DFT results

With DD-PBE0 on HSE06 geometries, we obtain for the (Mg_Zr + Hf_Zr) complex in monoclinic ZrO₂ (P2₁/c) (charge -1, spin 1/2, about C1 symmetry, nucleus: Zr with 7 O at 2.05 to 2.26 Å, 4.73 Å from the atom with the most spin) (remark: this charge is never the stable one; the isotropic part is numerically unsure by about 3 MHz; the isotropic part lacks core polarization) an isotropic component of the ⁹¹Zr hyperfine tensor of -1.15 MHz.